Computed values

Compound, Case, Theory, Remark, Intrinsic-atomic-orbital (IAO) charge of W (ground state) [e]
single-layer WSe₂ with an amorphous HfO₂ overlayer, W atom (bonded to 5 Se at 2.48 to 2.53 Å and 1 W at 3.14 Å; 2.6 Å from the defect's centre; 3.1 Å into the monolayer WSe2 from the other interface) at a Se vacancy (charge -2; 1.6 Å into the monolayer WSe2 from the interface) in a stack, HSE06 on HSE06+D3(BJ) geometries, one small model of the interface, 0.20